DFT results

| compound | space group | system | functional | remark | result |
|---|---|---|---|---|---|
| InP | F-43m | Pt migration by the interstitial mechanism, zinc-blende, charge +1, unpaired electrons: 1 | r2SCAN meta-GGA | - | 3D migration barrier 0.98 eV |
| Sr5Al2Sb6 | Pnma | Se on Sb's site, site 8d at 0.17 0.56 0.17 | r2SCAN+rVV10 with HSE06 band edges | further charges may be stable | number of unpaired electrons (q = +1) 0.00; number of unpaired electrons (q = 0) 1 |
| NdOCl | P4/nmm | Se at the Cl position (SeCl), under the most favorable growth conditions for the defect | r2SCAN with HSE06 band edges | - | defect formation energy E^f for a mid-gap Fermi level 0.38 eV |
| InGaZnO4 | P2/m | vacancy-N pair (VZn–NO), long-range-ordered alloy | HSE06 hybrid DFT | N_O–v_Zn can rearrange into a lower defect | pairing energy (EF at the CBM, positive if bound) -0.73 eV |